When GaInAg [Pmmm, No. 47] is calculated with r²SCAN, the reflectivity (450 nm) is 75 %, the reflectivity (550 nm) is 75 %, the reflectivity (633 nm) is 71 % and the reflectivity (650 nm) is 71 %. When SnNb4C2Te [P-6m2, No. 187] is calculated with r²SCAN, the reflectivity (450 nm) is 49 %, the reflectivity (550 nm) is 52 %, the reflectivity (633 nm) is 60 % and the reflectivity (650 nm) is 60 %.